compound	symmetry	system	functional	work function [eV]
Hf2Mo3N6	P63/mcm	(10-12) surface	r2SCAN	3.7
Al4 Fe3 Ni1	Pmma	(100) facet	r2SCAN	4.6
Ge1 Ru1 Sm1	P4/nmm	(001) facet	r2SCAN	2.4
Sb1 Tc2 V1	Fm-3m	(331) facet	r²SCAN+rVV10	4.1
Au3 Ir1 Pd8 Sn12	P2/m	(031) facet	r2SCAN	4.4
A15 Zr3Au	-	(210) facet	r2SCAN	3.7
Ir2 La1 Si1	I4_1/amd	(118) facet	r2SCAN	3.9
Ge2 Ru2 Sm1	I4/mmm	(001) facet	r2SCAN	2.5
Al1 Ge2 Si3 Zr3	Cmcm	(010) facet	r2SCAN	4.5
C2 Ta1 W1	P6_3/mmc	(10-12) facet	r2SCAN	4.2
C1 La3 Sb1	Pnma	(102) facet	r2SCAN	3.0
xifengite (Fe5Si3)	-	(0001) facet	r2SCAN	4.0
Ti5N2	C2/c	(31-1) surface	r2SCAN	3.0
C2 Ta1 Zr1	P6_3/mmc	(10-13) facet	r2SCAN	3.6
Hf2Ru4SnSi	P4/mmm	(111) surface	r2SCAN	3.8
Hf5 Sb3	P6_3/mcm	(10-11) facet	r2SCAN	3.7
LiMgAl2	I4/mmm	(111) surface	r2SCAN	3.8
Sn1 Zr2	Pnma	(013) facet	r2SCAN	4.0
Si4 Ta1 W1	P4/mmm	(110) facet	r2SCAN	4.2
Hf1 Os4 Sc2 Ta1	R-3m	(10-11) facet	r2SCAN	3.4
CoPt2B2	R-3m	(10-11) surface	r2SCAN	5.1
Co1 Th1	Cmcm	(010) facet, no spin	r²SCAN+rVV10	2.8
Mg2 Ru1 Si2	C2/m	(001) facet	r2SCAN	4.3
ZrPtB	P-3m1	(0001) surface	r2SCAN	4.4